Simulation summary

At the AM05 level, LaRu$_{2}$P$_{2}$ (space group I4/mmm) shows a DOS within ~0.4 eV of E$_{F}$ of 0.507 states/eV per atom.
According to RPBE, neutral F at an interstitial site in InAl$_{5}$As$_{6}$ (space group P$\bar{3}$m1) (simulation box of 36 atoms) has a DOS within ~0.4 eV of E$_{F}$ of 0.213 states/eV per atom.
According to GFN1-xTB (tight binding), neutral C on the Si site (site 3 of 7) in Si$_{7}$C (space group Cm) (simulation box of 32 atoms) has a DOS within ~0.4 eV of E$_{F}$ of 0.198 states/eV per atom.
At the DFT (PBEsol) level, HfTaAlC (space group P$\bar{3}$m1) shows a DOS within ~0.4 eV of E$_{F}$ of 0.326 states/eV per atom.
According to r2SCAN meta-GGA, IrCuAl$_{4}$ (space group I422) has a DOS within ~0.4 eV of E$_{F}$ of 0.370 states/eV per atom.
According to DFT (PBEsol), substitutional As on the Si site (site 4 of 5) in Si$_{5}$C$_{3}$ (space group Pm) (site fraction 1/20) has a DOS within ~0.4 eV of E$_{F}$ of 0.180 states/eV per atom.
According to DFT (PBE), S substituting for N in WMoN2 (space group P63/mmc) (1 in 16) has a DOS within ~0.4 eV of E$_{F}$ of 0.456 states/eV per atom.
According to WC, Hf$_{2}$TaNb$_{2}$C$_{5}$ (space group C2/m) has a DOS within ~0.4 eV of E$_{F}$ of 0.301 states/eV per atom.
At the r2SCAN meta-GGA level, Nb$_{2}$AsP (space group Imm2) (+2% (001) epitaxial strain, {001} in tetragonal indexing) shows a DOS within ~0.4 eV of E$_{F}$ of 0.255 states/eV per atom.
At the AM05 level, a neutral Mo vacancy in W4MoN5 (space group P-6m2) (40-atom cell) shows a DOS within ~0.4 eV of E$_{F}$ of 0.468 states/eV per atom.
According to DFT (PBEsol), Zr$_{3}$Mn$_{2}$Ga$_{6}$ (space group Pmmn) has a DOS within ~0.4 eV of E$_{F}$ of 0.533 states/eV per atom, a spin polarization near E$_{F}$ of 1.37 % and a largest local magnetic moment (spin contribution) of 2.032 Bohr magnetons.
According to SCAN, Y3InP3N (space group P4/mmm) has a DOS within ~0.4 eV of E$_{F}$ of 0.186 states/eV per atom.
At the DFT (PBEsol) level, a two-dimensional crystal of TiSnS$_{2}$Se$_{2}$ shows a DOS within ~0.4 eV of E$_{F}$ of 0.259 states/eV per atom.
According to PBEsol+D3(BJ), Sn$_{2}$S$_{2}$SeTe (space group P3m1) (biaxially strained by -0.75% in the ordered crystal's own (0001) plane) has a DOS within ~0.4 eV of E$_{F}$ of 0.262 states/eV per atom.
According to r2SCAN meta-GGA, a neutral Nb vacancy in Nb (space group Im-3m) (32-atom cell) has a DOS within ~0.4 eV of E$_{F}$ of 1.189 states/eV per atom.
At the DFT-LDA level, neutral C on the Si site (site 5 of 5) in Si$_{5}$C$_{3}$Ge$_{2}$ (space group R3m) (simulation box of 30 atoms) shows a DOS within ~0.4 eV of E$_{F}$ of 0.216 states/eV per atom.
According to DFT-LDA, a neutral B vacancy in Fe3CoB2 (space group Fmm2) (under +1.6% of biaxial strain in the (010) plane ({110} on the underlying tetragonal axes), 24-atom cell) has a DOS within ~0.4 eV of E$_{F}$ of 0.935 states/eV per atom, a spin polarization near E$_{F}$ of -2.41 %, a net spin magnetic moment per cell of 21.56 Bohr magnetons and a largest local magnetic moment (spin contribution) of 1.853 Bohr magnetons.
At the TPSS level, a neutral vacant Ir site in A15 Nb$_{3}$Ir (simulation box of 32 atoms) shows a DOS within ~0.4 eV of E$_{F}$ of 0.854 states/eV per atom.
At the DFT (PBE) level, substitutional Mn on the Co site in CoNiSi$_{4}$ (space group R$\bar{3}$m) (site fraction 1/4) shows a DOS within ~0.4 eV of E$_{F}$ of 0.295 states/eV per atom.
At the r2SCAN meta-GGA level, Cr (space group Im-3m) shows a DOS within ~0.4 eV of E$_{F}$ of 0.658 states/eV per atom.
According to RPBE, Be$_{2}$YNbSi$_{2}$ (space group P$\bar{3}$m1) has a DOS within ~0.4 eV of E$_{F}$ of 0.249 states/eV per atom.
According to revPBE, Ge substituting for Ga in LiPdGa2 (space group Fm-3m) (1 in 16) has a DOS within ~0.4 eV of E$_{F}$ of 0.262 states/eV per atom.
At the r2SCAN meta-GGA level, La$_{2}$CuAl$_{7}$ (space group P4mm) shows a DOS within ~0.4 eV of E$_{F}$ of 0.360 states/eV per atom.
At the BLYP level, RuCuAl4 (space group R-3m) shows a DOS within ~0.4 eV of E$_{F}$ of 0.392 states/eV per atom.